DFT results

bare m-HfO2(-111) surface, Mg atom (bonded to 3 C, and to 3 O of the surface) of intact adsorbed MgCp2, surface coverage 0.76 nm⁻²; r²SCAN ΔSCF on r²SCAN+rVV10 geometries (remark: not checked against measurements; partly dissociated, with a bond stretched by over 18%); ΔBE of Mg 2p3/2 vs. 10-fold C-coordinated Mg in gas-phase Mg(C5H5)2 -1.23 eV; initial-state part of the Mg 2p3/2 shift (relative to Mg bonded to 10 C in gaseous MgCp2) 0.09 eV; final-state (screening) part of the Mg 2p3/2 shift (relative to Mg bonded to 10 C in gaseous MgCp2) -1.32 eV
bare MgO(100), surface Mg atom (bonded to H and 5 O; level with the adsorbate-free surface's top heavy atom; one of 2 alike) beside intact adsorbed SiH3(NMe2), coverage 0.71 per nm²; HSE06 ΔSCF on r²SCAN+rVV10 geometries (remark: its lab check passed, but had no case like this); binding energy offset of the magnesium 2p3/2 photoemission peak from the substrate's own peak 0.58 eV